r2SCAN+D3(BJ) gives Zr2TaS2Se4 (#156) a ρ of 5.739 g/cm^3, an average distance from each atom to its closest neighbor of 2.625 Å, a unit cell dimension a of 3.553 Å, a lattice parameter c of 19.68 Å and an average Zr-site bond length (6 nearest neighbors) of 2.671 Å.

GGA-PBEsol gives Au7LuCa2P3 (#119) a ρ of 11.45 g/cm^3, an average distance from each atom to its closest neighbor of 2.643 Å, a unit cell dimension a of 4.214 Å, a lattice parameter c of 28.21 Å and a first-shell ⟨d⟩ at the Au site of 2.714 Å.

r²SCAN predicts that Fe3Au8 (C2/m) has a ρ of 16.12 g/cm^3, an average distance from each atom to its closest neighbor of 2.774 Å, a unit cell dimension a of 9.172 Å, a b-axis length of 3.979 Å, a lattice parameter c of 10.17 Å and a β (conventional cell) of 104.6 deg.

r²SCAN gives InAgAuNi (#216) a ρ of 12.11 g/cm^3, an average distance from each atom to its closest neighbor of 2.772 Å, a unit cell dimension a of 6.401 Å and an average Ni-site bond length (8 nearest neighbors) of 2.772 Å.

r²SCAN gives BiCuTe (#15) a ρ of 8.332 g/cm^3, an average distance from each atom to its closest neighbor of 2.621 Å, a unit cell dimension a of 12.01 Å, a b-axis length of 4.443 Å, a lattice parameter c of 12.78 Å and a β (conventional cell) of 110.6 deg.

r2SCAN+rVV10 gives simple cubic Si (input structure in space group R-3m) a ρ of 2.910 g/cm^3, an average distance from each atom to its closest neighbor of 2.521 Å, a unit cell dimension a of 2.521 Å and a shortest interatomic distance involving Si of 2.521 Å. Experiment gives Si (diamond cubic, Fd-3m) a density of 2329 kg/m³ (298 K).

r²SCAN predicts that CoTi3Sn3SeS (#174) has a ρ of 6.589 g/cm^3, an average distance from each atom to its closest neighbor of 2.559 Å, a unit cell dimension a of 6.906 Å, a lattice parameter c of 4.086 Å and an average Sn-site bond length (11 nearest neighbors) of 3.029 Å.

GGA-PBEsol predicts that Mn2RuGa (P4/mmm) (remark: not the ground state) has a ρ of 9.284 g/cm^3, an average distance from each atom to its closest neighbor of 2.561 Å, a unit cell dimension a of 3.622 Å, a lattice parameter c of 3.826 Å and an average Ru-site bond length (12 nearest neighbors) of 2.610 Å.

GGA-PBEsol predicts that CrAgLiO4 (#82) has a ρ of 3.832 g/cm^3, an average distance from each atom to its closest neighbor of 1.784 Å, a unit cell dimension a of 4.966 Å, a lattice parameter c of 8.111 Å and an average Cr-site bond length (4 nearest neighbors) of 1.658 Å.

GGA-PBEsol predicts that Ni3Co4Fe (#25) has a ρ of 9.249 g/cm^3, an average distance from each atom to its closest neighbor of 2.439 Å, a unit cell dimension a of 2.449 Å, a b-axis length of 3.484 Å, a lattice parameter c of 9.840 Å and an average Fe-site bond length (12 nearest neighbors) of 2.467 Å.

GGA-PBEsol predicts that AgBa2LiAs2 (#187) has a ρ of 5.635 g/cm^3, an average distance from each atom to its closest neighbor of 2.904 Å, a unit cell dimension a of 4.575 Å, a lattice parameter c of 8.770 Å and an average Ag-site bond length (3 nearest neighbors) of 2.641 Å.

r²SCAN predicts that Pb3Sn5Si2 (#44) has a ρ of 6.270 g/cm^3, an average distance from each atom to its closest neighbor of 2.752 Å, a unit cell dimension a of 4.519 Å, a b-axis length of 4.560 Å, a lattice parameter c of 32.68 Å and an average Pb-site bond length (4 nearest neighbors) of 2.877 Å.